Computed values

Crystal & Space group & Method & Incompressibility [GPa] \\
\hline
Dy2Ni12As7 & P-6 & r²SCAN & 161 \\